## Fe$_2$ZnAl$_3$ in P4/mmm
r2SCAN results
remark: With all its spins parallel, the crystal lies 73 meV per spin above this order in r2SCAN, which is far less than in the model. So its spins don't follow the model, and none of these values can be relied on
mean spins with what they induce (Fe): 1.11 μB

## AgPdF6 in Cc
r2SCAN results
mean spins with what they induce (Ag): 1 μB

## Yb2Ti(BO3)2 in C2/m
r2SCAN+U results
mean spins with what they induce (Ti): 2 μB

## Fe2TcBr8 in C2/m
r2SCAN+U+rVV10 results
mean spins with what they induce (Fe): 4 μB
mean spins with what they induce (Tc): 3 μB

## LaMnSi2 in Pnma
r2SCAN results
mean spins with what they induce (Mn): 3.4 μB

## Sr2NiHfS5 in Cmc21
r2SCAN results
mean spins with what they induce (Ni): 1.82 μB

## BiFe2GaO6 in C2/c
r2SCAN results
mean spins with what they induce (Fe): 4.77 μB

## ZrFeSi in P4/nmm
r2SCAN results
mean spins with what they induce (Fe): 2.38 μB

## Sr$_2$RuNbO$_6$ in I4/m
r2SCAN results
mean spins with what they induce (Ru): 1 μB

## Na2Tl3OsO6 in C2/m
r2SCAN results
mean spins with what they induce (Os): 0.99 μB

## Sr$_2$PtInO$_6$ in Fm$\bar{3}$m
r2SCAN results
mean spins with what they induce (Pt): 0.88 μB

## V$_3$Zn$_3$Al in P6$_3$/m
r2SCAN results
remark: With all its spins parallel, the crystal lies 35 meV per spin above this order in r2SCAN, which is far less than in the model. So its spins don't follow the model, and none of these values can be relied on
mean spins with what they induce (V): 1.45 μB

## BaCr2Nb2O11 in C2
r2SCAN+U results
mean spins with what they induce (Cr): 1 μB

## CoPt(NH3)4(C2O4)2·4H2O in I222
r2SCAN+U+rVV10 results
mean spins with what they induce (Co): 3 μB

## Ag$_3$Mg$_4$F$_{12}$ in Im$\bar{3}$
r2SCAN results
mean spins with what they induce (Ag): 0.33 μB

## Pd$_7$Pt$_2$ in P$\bar{3}$1m
r2SCAN results
mean spins with what they induce (Pt): 0.43 μB

## SrAlRuO$_6$ in P312
r2SCAN results
mean spins with what they induce (Ru): 1 μB

## NaBiVCl6 in P-31c
r2SCAN+U+rVV10 results
mean spins with what they induce (V): 3 μB

## MgMn$_4$Cr$_2$O$_{12}$ in C2
r2SCAN+U+rVV10 results
mean spins with what they induce (Cr): 3 μB

## Ge$_3$MoF$_9$ in Cc
r2SCAN+U results
mean spins with what they induce (Mo): 3 μB

## LaYTi$_2$O$_6$ in Pmc2$_1$
r2SCAN+U results
mean spins with what they induce (Ti): 1 μB

## TiRuO$_4$ in Cmmm
r2SCAN results
mean spins with what they induce (Ru): 1.76 μB

## Zr5CoSb3 in P63/mcm
r2SCAN results
remark: With all its spins parallel, the crystal lies 7.2 meV per spin above this order in r2SCAN, which is far less than in the model. So its spins don't follow the model, and none of these values can be relied on
mean spins with what they induce (Co): 1.27 μB

## Ba$_2$NbF$_8$ in Cm
r2SCAN results
mean spins with what they induce (Nb): 1 μB